{"formula": "bare Co(0001) slab", "case": "surface Co atom (bonded to 9 Co, and to Cl and Mo of the adsorbate; level with the adsorbate-free surface's top heavy atom; one of 4 alike) beside reacted MoCl5 (split into Cl4Mo (on Co) and Cl (on Co)), coverage = 1.19/nm2", "xc": "r²SCAN+rVV10", "remark": "other products may be lower", "minimum bond distance r_min(Co–Co) [Å]": 2.40, "length of the longest cobalt–cobalt bond [Å]": 2.50, "cobalt–chlorine bond distance to the adsorbate [Å]": 2.47, "cobalt–molybdenum bond distance to the adsorbate [Å]": 3.03}